Computed values

| Crystal | Case | Functional | Remark | Result |
|---|---|---|---|---|
| amorphous SiO2 surface bearing 4.1 OH groups per nm² | reaction O-H* + MoO2Cl2 → O-MoO2Cl* + HCl at a full inhibitor layer of acetic acid (bound by AcOH + OH* → C2H3O2* + H2O; 3.4 per nm²), in-plane cell area 1.45 nm², pressure of the gas 10 Pa | transition-state theory on r2SCAN+rVV10 | not checked against measurements; one patch of a glass that a learned potential made; the slab has a lower form; with estimated vibrations | log10(r_net / s⁻¹) per site at 250 °C, competing reactions neglected -5.9; log10(r_net / s⁻¹) per site at 400 °C, competing reactions neglected -4.8; log10(r_net / s⁻¹) per site at 550 °C, competing reactions neglected -4.0 |
| bare Ru(0001) surface | reaction [C2H5O]* + Ru(tmm)(CO)3 → [C2H5O]Ru(tmm)(CO)2* + CO (Ru(tmm)(CO)3 = tricarbonyl(trimethylenemethane)ruthenium) at a full inhibitor layer of ethanol (bound by EtOH → C2H5O* + ½ H2; 5.7 per nm²), in-plane cell area 1.57 nm², pressure of the gas 10 Pa | transition-state theory on rev-vdW-DF2//r2SCAN+rVV10 | not checked against measurements; from a constrained structure, not a true saddle; the final products' energy is unknown; with estimated vibrations | log10(r_net / s⁻¹) per site at 150 °C, competing reactions neglected -43.9; log10(r_net / s⁻¹) per site at 250 °C, competing reactions neglected -35.7; log10(r_net / s⁻¹) per site at 350 °C, competing reactions neglected -30.2 |
| amorphous Si3N4 with 4.3 NH2 and 4.3 NH per nm² | reaction Ru(dmbd)(CO)3 → Ru(dmbd)(CO)2* + CO (Ru(dmbd)(CO)3 = tricarbonyl(2,3-dimethylbutadiene)ruthenium) at a full inhibitor layer of acetylacetone (enol) (bound by Hacac + NH2* → C5H7O2* + NH3; 3.4 per nm²), 1.16 nm² cell, gas at 10 Pa | transition-state theory on rev-vdW-DF2//r2SCAN+rVV10 | not checked against measurements; a structure isn't fully relaxed; from a constrained structure, not a true saddle; its edge-sharing tetrahedra may be unusually reactive; one patch of a glass that a learned potential made; the final products' energy is unknown; the slab has a lower form; with estimated vibrations | log10(r_net / s⁻¹) per site at 150 °C, competing reactions neglected -87.6; log10(r_net / s⁻¹) per site at 250 °C, competing reactions neglected -70.9; log10(r_net / s⁻¹) per site at 350 °C, competing reactions neglected -59.6 |